Simulation summary

| Compound | Space group | Case | Functional | Remark | Result | experiment |
|---|---|---|---|---|---|---|
| B27 SiTi | - | +2.25% shear strain between [100] and [010] | revTPSS | - | computed band-gap energy 0.00 eV | unstrained SiTi (Pnma): band gap = 0 eV (metallic, no gap) |
| As2CdMgSb2Si2 | #5 | - | PBEsol | - | conduction-band effective mass 0.08 m₀ | - |
| Mo2Co3Ni | P-6m2 | - | PBEsol | doubtful | formation energy from the elements 0.19 eV per atom | - |
| Ag2Cl6PbSr | #148 | - | SCAN+rVV10 | - | formation energy from the elements -1.46 eV per atom | - |
| AsLuO4 | #88 | - | MS2 | doubtful: it includes the strain energy of another functional's geometry | formation energy from the elements -2.35 eV per atom | - |
| MgP2Zn2 | #164 | - | SevenNet-l3i5 (machine-learned potential) | - | wavenumber of the lowest-lying optical phonon at the Brillouin zone centre (negative if imaginary) 70.35 1/cm | - |
| Na2Mg2SbP | P4/nmm | 2 + 2 superlattice | PBEsol | - | bulk modulus K 34 GPa | - |
| LiO8 | #5 | -1.6% biaxial strain in the (001) plane | HSE06 | - | computed band-gap energy 0.00 eV | - |
| BeS2Se2Zn3 | #38 | - | PET-OMat-S+D3(BJ) (machine-learned potential) | - | atomic volume 19.5 A^3/atom | - |
| O2W | #225 | - | PBEsol | - | wavenumber of the lowest-lying optical phonon at the Brillouin zone centre (negative if imaginary) -160.3 1/cm | - |
| C2HfN2Ti3 | #47 | - | MS1 | - | density of states within about 0.2 eV of the Fermi energy 0.266 states/eV per atom | - |
| Ba4C2CuLiO10 | #121 | - | HSE06 | - | atomic volume 14.1 A^3/atom | - |
| IrRuSc2 | #123 | - | r2SCAN+rVV10 | doubtful: it includes the strain energy of another functional's geometry | formation energy from the elements -0.89 eV per atom | - |
| NbSc2Zn | #123 | - | MS1 | doubtful: it includes the strain energy of another functional's geometry | formation energy from the elements -0.09 eV per atom | - |
| AuLaN | #129 | - | optPBE-vdW | - | wavenumber of the lowest-lying optical phonon at the Brillouin zone centre (negative if imaginary) 66.93 1/cm | - |
| 2H-S2W | - | -1% uniaxial strain along [1-100] | DD-r2SCANH | - | computed band-gap energy 1.52 eV | S2W (P63/mmc): band gap = 1.3 eV (single crystal, p-type) |